Simulation summary

When NpNi2 [Fd-3m] is calculated with LDA+SOC, the density of electronic states g(E) within roughly 0.4 eV on either side of the Fermi level is 1.993 states/eV per atom, the maximum local spin moment is 2.585 Bohr magnetons and the largest magnitude of the atomic orbital moment μL is 2.240 Bohr magnetons.
When the (11-20) CaHgO2 surface [#194] (7.1 Å film) is calculated with PBEsol, the calculated band gap Eg is 2.26 eV.
When MgGe2I6 [#12] is calculated with r²SCAN+rVV10 (remark: doubtful), the direction-averaged hole mass mh (harmonic mean) is 0.907 m_e.
We ran r²SCAN+D4 on Cu2In [Cmcm] and found that its density of electronic states g(E) within roughly 0.2 eV on either side of the Fermi level is 0.270 states/eV per atom.
We ran r²SCAN+rVV10 on the Na_Cr defect in C15 TiCr2 (1 in 16) and found that its density of electronic states g(E) within roughly 0.4 eV on either side of the Fermi level is 0.872 states/eV per atom.
We ran HSE12 on the (010) surface of V4NiGa [Cmmm] (6.2 Å film) and found that its density of electronic states g(E) within roughly 0.2 eV on either side of the Fermi level is 0.590 states/eV per atom.
When the (100) BaIrCu surface [#12] (15.9 Å film) is calculated with r²SCAN+SOC (remark: doubtful: it includes the strain energy of another functional's geometry), the γ_surf is 0.61 J/m2.
We ran r²SCAN+rVV10 on a sheet of germanium diiodide [#186] (1 layer) and found that its ionisation energy is 6.02 eV.
When the (100) Pd6CuAs surface [#139] (10.1 Å film) is calculated with r2SCAN, the workfunction is 4.96 eV.
We ran HSEsol on a (10-10) film of cesium bromide (about 13 Å thick) and found that its ionisation energy is 5.50 eV.
We ran TM on potassium hexabromoiridate(IV) [#12] and found that its density of electronic states g(E) within roughly 0.2 eV on either side of the Fermi level is 0.664 states/eV per atom, its spin polarisation of the electronic states near the Fermi level is -68.59 % and its maximum local spin moment is 0.580 Bohr magnetons.
We ran PET-MAD-S 1.6 (machine-learned potential) on BaIr2Sn2 [#139] and found that its average volume per atom is 24.0 A^3/atom.
When CuPd7Ag10 [P1] (far pair) is calculated with optB88-vdW, the density of electronic states g(E) within roughly 0.4 eV on either side of the Fermi level is 0.372 states/eV per atom.
When the Hg_In defect (site 1 of 2) in Pd3InAs [#1] (1 in 6) is calculated with PBEsol, the ΔE_sub is 0.82 eV.
We ran optB88-vdW on a neutral H interstitial in Hf6CN [P-31c] (32-atom cell) and found that its density of electronic states g(E) within roughly 0.4 eV on either side of the Fermi level is 0.695 states/eV per atom.
When Sc5SiS5 [C2/m] is calculated with PBEsol, the density of electronic states g(E) within roughly 0.4 eV on either side of the Fermi level is 0.212 states/eV per atom.
When Li2Ba2BiSb [#74] is calculated with r2SCAN, the direction-averaged hole mass mh (harmonic mean) is 0.216 m_e and the mixing energy relative to LiBaBi and LiBaSb in the P4/nmm structure is 1.170 meV/atom.
When the (001) TiGa2 surface [#141] (12.1 Å film) is calculated with r2SCAN, the density of electronic states g(E) within roughly 0.2 eV on either side of the Fermi level is 0.388 states/eV per atom.
We ran vdW-DF2 on the Bi_Sn defect (site 2 of 2) in Sr9Sn3O2 [#164] (1 in 6) (remark: doubtful: it includes the strain energy of another functional's geometry) and found that its ΔE_sub is -0.12 eV.
When HfLi2Au2Hg [#8] is calculated with PBEsol, the density of electronic states g(E) within roughly 0.4 eV on either side of the Fermi level is 0.380 states/eV per atom, the shear modulus (VRH average) is 24.79 GPa, the modulus of elasticity (Hill average) is 66.53 GPa, the largest normal-mode wavenumber at the simulation cell's Brillouin-zone center is 396.2 1/cm, the Poisson's ratio (Voigt–Reuss–Hill average) is 0.342 and the polycrystalline longitudinal sound velocity is 2.865 km s⁻¹.
We ran mBEEF on the (101) Y4ZnAl surface [#123] (10.1 Å film) and found that its density of electronic states g(E) within roughly 0.2 eV on either side of the Fermi level is 1.171 states/eV per atom.
We ran r2SCAN on Se substituting for Te in CsRbTe [P4/nmm] (1 in 8) and found that its lattice parameter along the a axis is 6.142 Å, its cell length c is 8.702 Å, its average distance from the impurity site to the 8 nearest atoms is 3.657 Å and its relative change in mean atomic volume is -2.131 %.
When a (110) film of ordered In0.5Ga0.5Bi (about 13 Å thick (on the ordered crystal's own axes), with As for the outermost Bi) is calculated with PBEsol, the mean nearest-neighbor separation is 2.781 Å, the distance between the outermost atomic planes is 10.44 Å and the nearest-neighbor distance between a substituted site and the rest of the film is 2.493 Å.
When the (001) surface of HfTi2Sb [Cmcm] (5.9 Å film) is calculated with HSE06 (remark: doubtful: it includes the strain energy of another functional's geometry), the γ_surf is 1.97 J/m2.
We ran r2SCAN on the (001) IrCo6Ni5 surface [#71] (10.4 Å film) and found that its mean nearest-neighbor separation is 2.439 Å, its height difference between the highest and lowest nuclei in the film is 8.668 Å and its shortest interatomic contact is 2.407 Å.
We ran LDA on a sheet of SnMoS3Se [#12] (1 layer) and found that its density of electronic states g(E) within roughly 0.2 eV on either side of the Fermi level is 0.375 states/eV per atom.
We ran r2SCAN on the (11-20) LaTlSeTe surface [#160] (4.5 Å film) and found that its CBM depth below vacuum is 2.59 eV.
When SrVAlS4 [#125] is calculated with HISS, the magnetization M is 0.29 μ_B/atom.
When TaNbCo2Cu2 [#8] is calculated with HSE12s, the density of electronic states g(E) within roughly 0.4 eV on either side of the Fermi level is 0.823 states/eV per atom.
We ran optB88-vdW on VMoSe3Te [#44] and found that its magnetization M is 0.15 μ_B/atom.
When Co2AlSi [Fm-3m] is calculated with PBEsol+DMFT, the largest persistent d-electron local moment in the paramagnet is 0.304 Bohr magnetons and the highest instantaneous on-site magnetic moment of the d electrons is 1.322 Bohr magnetons.
We ran r2SCAN on LaScPd10Ge4 [#12] and found that its Sc–neighbour distance averaged over the 12 closest atoms is 3.171 Å and its La–neighbour distance averaged over the 12 closest atoms is 3.239 Å.